open-framework silicon (Si24) (Cmcm), under uniaxial strain of +0.8% in the [010] direction / r²SCAN / strain energy Es: 0.817 meV atom⁻¹ / σ (uniaxial, tension positive): 1.509 GPa
tetragonal ordered Sc0.5Al0.5N (P4/mmm), +1.2% equibiaxial strain in (001) / LDA / strain energy Es: 4.301 meV atom⁻¹ / mean in-plane stress σ∥ (positive = tensile): 5.652 GPa
trigonal AlAsSiSe (P3m1), under uniaxial strain of +1% in the [11-20] direction / optB88-vdW / strain energy Es: 0.756 meV atom⁻¹ / σ (uniaxial, tension positive): 0.977 GPa
cubic K2LiAlH6, +1.6% equibiaxial strain in (001) / PET-OMat-S (machine-learned potential) / strain energy Es: 0.885 meV atom⁻¹ / mean in-plane stress σ∥ (positive = tensile): 0.696 GPa
trigonal KSrRhF6 (P312), +1.5% equibiaxial strain in (11-20) / r²SCAN / strain energy Es: 1.300 meV atom⁻¹ / mean in-plane stress σ∥ (positive = tensile): 0.833 GPa
tetragonal Ta3In (P4/mmm), uniaxial [001] strain of +2.4%, laterally clamped / PET-OMAD-S (machine-learned potential) / strain energy Es: 6.881 meV atom⁻¹ / σ (uniaxial, tension positive): 4.739 GPa
wurtzite zinc telluride (P63mc), +2.4% equibiaxial strain in (0001) / r²SCAN / strain energy Es: 10.54 meV atom⁻¹ / mean in-plane stress σ∥ (positive = tensile): 2.449 GPa
tetragonal CsNaPdH2 (I4mm), +1.5% equibiaxial strain in (001) / MACE-MPA-0 (machine-learned potential) / strain energy Es: 0.934 meV atom⁻¹ / mean in-plane stress σ∥ (positive = tensile): 0.427 GPa